Formula, Space group, Theory, Result
K₂Np₂VS₆, C2/m, r2SCAN+rVV10, zz component of the K electric-field-gradient tensor in its principal axis system -2.01 ×10²¹ V/m²; EFG asymmetry parameter η at the K site 0.05; size of the K NMR quadrupolar coupling CQ 2.93 MHz; position of the highest-frequency peak in the potassium NQR spectrum 1.47 MHz; zz component of the V electric-field-gradient tensor in its principal axis system -2.04 ×10²¹ V/m²; EFG asymmetry parameter η at the V site 0.31
Pb2GeSbS5, Cmc21, r2SCAN+rVV10, electronic DOS at the Fermi energy 0.11 per eV per atom
In₄Sn, C2/m, r2SCAN, CIE 1976 lightness 95; CIELAB red-green coordinate a* 0.00; CIELAB b* 0.00; chroma (C*ab) 0.00
CaYbI₄, P2/m, r2SCAN+rVV10 shifted to the HSE06 gap, refractive index n for 589 nm light polarised normal to (001) 1.90; refractive index n along [010] at λ = 589 nm 1.98; real part of the refractive index for E ∥ a at 589 nm 1.98
Pb₄Zr₂Sb₂O₁₃, Imm2, r2SCAN, ΔE(VB1–VB2) 0.05 eV
Sc₅In, Cm, r2SCAN, atomic volume 24 Å³ per atom
LaGdO₂Cl₂, P4mm, r2SCAN, NN Gd–O separation 2.30 Å; NN La–O separation 2.37 Å; NN Gd–Cl separation 3.13 Å; NN La–Cl separation 3.15 Å
CaMnOS, P6₃mc, r2SCAN, atomic volume 18 Å³ per atom
Rb2KTl3F6, C2/m, r2SCAN, size of the K NMR quadrupolar coupling CQ 2.28 MHz; position of the highest-frequency peak in the potassium NQR spectrum 1.16 MHz
Ba₄SrF₁₀, I4/m, r2SCAN, 11 component of the elastic stiffness tensor in Voigt notation 99.0 GPa; 12 component of the elastic stiffness tensor in Voigt notation 44.8 GPa; 13 component of the elastic stiffness tensor in Voigt notation 45.5 GPa; 33 component of the elastic stiffness tensor in Voigt notation 99.3 GPa; 44 component of the elastic stiffness tensor in Voigt notation 26.8 GPa; 66 component of the elastic stiffness tensor in Voigt notation 26.8 GPa
NaTiGe(PO4)3, R-3, r2SCAN, formation energy from the elements -2.5 eV atom⁻¹
Ba₃NiRuSbO₉, P-3m1, r2SCAN+U, electron band mass 21.00 m_e